Calculated properties

With LDA, we obtain for trigonal GaAlSi2O6 (space group P31m) (remark: doubtful: it includes the strain energy of another functional's geometry) a ΔH_mix relative to GaSiO3 (P-31m) and AlSiO3 (P-31m) of -19.47 meV/atom.